## C11b Hf2Cu
GGA-PBEsol results
min. optical phonon freq. at Γ (imag. as negative): 125.8 cm⁻¹

## Bi5 Sb3 [R3m], -1.6% uniaxial strain along [11-20]
GGA-PBE results
energy relative to the unstrained structure: 1.492 meV per atom
uniaxial stress (tension positive): -0.865 GPa

## C4 Mo2 Si1 Ti1 [P3m1], P3m1 order with 30% unlike pairs
SevenNet-l3i5 (machine-learned potential) results
θD from elastic constants: 338.7 K

## Ag1 Li1 Sn2 [P-3m1], at 1 GPa
revTPSS results
density of electronic states g(E) within roughly 0.2 eV on either side of the Fermi level: 0.377 states/eV per atom
⟨vF⟩: 9.820 10⁵ m/s